Simulation summary

When the neutral Sc vacancy in Sc6In2N [Fm-3m] (36 atoms per supercell, pure elements as reference) is calculated with PET-OMAD-S (machine-learned potential), the E_f is 1.82 eV.
We ran PET-OMAD-S (machine-learned potential) on Ca3IrAl3Si2 [P-62m] and found that its lowest zone-centre optic mode frequency (negative when imaginary) is 142.2 cm^-1.
We ran HSE06 on the (110) face of CaAg2In [Fm-3m] (4.9 Å thick film) and found that its calculated VBM–CBM gap is 0.00 eV.
We ran PET-OMat-S (machine-learned potential) on a neutral Ta vacancy (site 2 of 3) in Ta3TiVC5 [R3m] (40-atom cell, from the pure elements) and found that its E_f is 5.08 eV.
We ran vdW-DF-C09 on TaMo10 [C2/m] (remark: doubtful: it includes the strain energy of another functional's geometry) and found that its E_form is -0.04 eV atom⁻¹.
When the neutral N vacancy (site 1 of 2) in Sc2N [R-3m] (N-rich limit, 24-atom supercell) is calculated with PET-MAD-S 1.6 (machine-learned potential), the E_f is 4.87 eV.
We ran r2SCAN+rVV10 on Ga2Te5 (digallium pentatelluride) [Cmc21] and found that its unit-cell parameter a is 4.172 Å, its b-axis lattice constant is 16.07 Å, its cell length c is 13.53 Å, its D_calc is 5.689 g/cm³, its average nearest-neighbour interatomic distance is 2.669 Å and its mean Ga–neighbor distance (4 nearest neighbors) is 2.659 Å. As measured, Ga2Te5 (tetragonal, I4/m) has a density of 5.85 g/cm³ (single crystal, directly measured density).
We ran r2SCAN+D4 on AgZn2GaS4 [I-42m] and found that its orientationally averaged effective hole mass (harmonic average) is 0.587 m_0.